Calculated properties

formula & symmetry & system & method & remark & result & experiment \\
\hline
hexagonal SrCoSb & P6$_{3}$/mmc, no. 194 & on the lattice of SrPdSb & HSE06 & - & maximum site-projected spin moment 2.051 Bohr magnetons & - \\
BaVF6 & R-3 & - & LDA & - & maximum site-projected spin moment 0.917 Bohr magnetons & - \\
ilmenite nickel titanium oxide & R$\bar{3}$, no. 148 & -1% uniaxial strain along [0001] & vdW-DF2 & - & maximum site-projected spin moment 1.530 Bohr magnetons & unstrained NiTiO3 (R-3): ordered moment = 2.3 μB (for Ni, neutron diffraction) \\
tetragonal K$_{2}$TiFCl$_{4}$ & P4/mmm, no. 123 & - & HSE06 & - & maximum site-projected spin moment 0.883 Bohr magnetons & - \\
monoclinic chromous chloride & P2$_{1}$, no. 4 & - & rVV10 & - & maximum site-projected spin moment 3.463 Bohr magnetons & CrCl2 (distorted rutile, Pnnm): ordered moment = 3.86 μB (for Cr) \\
NaHoS2 & R-3m & - & HSE06 & not the ground state & maximum site-projected spin moment 3.953 Bohr magnetons & - \\
cubic lanthanum cobalt oxide & - & - & BLYP & doubtful & maximum site-projected spin moment 1.413 Bohr magnetons & - \\
tetragonal BaMgMnO$_{4}$ & I4mm, no. 107 & - & r2SCAN & - & maximum site-projected spin moment 2.731 Bohr magnetons & - \\
monoclinic Mg$_{2}$Cr$_{2}$O$_{7}$ & C2/m, no. 12 & spins 120° spiral & PBEsol & - & maximum site-projected spin moment 0.938 Bohr magnetons; E − E(FM start) -0.922 meV per Cr atom & - \\
tetragonal ScAgCu$_{2}$F$_{8}$ & I$\bar{4}$, no. 82 & +2.4% biaxial strain in the (001) plane & HSE06 & - & maximum site-projected spin moment 0.847 Bohr magnetons; E$_{strain}$ 6.383 meV per atom; direction-averaged in-plane stress σ$_{ip}$ (positive for tension) 3.384 GPa & - \\
Rb2LiCrI6 & P-3m1 & -2.25% biaxial strain in the (0001) plane, other dimensions held & MS0 & - & maximum site-projected spin moment 2.997 Bohr magnetons & - \\
Ba2MnSe4 & Fmmm & - & HSE06 & not the ground state & maximum site-projected spin moment 3.842 Bohr magnetons & - \\
C15 PuAl$_{2}$ & - & - & optB86b-vdW+SOC & not the ground state & maximum site-projected spin moment 4.733 Bohr magnetons; largest orbital moment magnitude on any atom 2.156 Bohr magnetons & - \\
tetragonal NaLuNi$_{2}$F$_{8}$ & I422, no. 97 & - & r2SCAN & - & maximum site-projected spin moment 1.770 Bohr magnetons & - \\
hexagonal V$_{2}$MoSe$_{6}$ & P$\bar{6}$m2, no. 187 & -1% uniaxial strain along [11-20] & r²SCAN+rVV10 & - & maximum site-projected spin moment 1.119 Bohr magnetons; E$_{strain}$ 0.976 meV per atom; σ (uniaxial, tension positive) -1.429 GPa & - \\
trigonal HfTiBr$_{6}$ & P$\bar{3}$1m, no. 162 & - & rev-vdW-DF2 & doubtful: the k-mesh, or the interpolation on it, may be too coarse & maximum site-projected spin moment 0.510 Bohr magnetons & - \\